Simulation summary

Task: estimate the LAK on r2SCAN geometries result for an O atom (bonded to 2 Ga and 1 Zn at 1.84 to 2.05 Å) in amorphous InGaZnO4 of low density (5.53 g/cm³) (defect-free, quenched sample 4) (remark: such values missed their lab check; a learned potential made the glass).
Answer: ¹⁷O QCC (C_Q) 4.54 MHz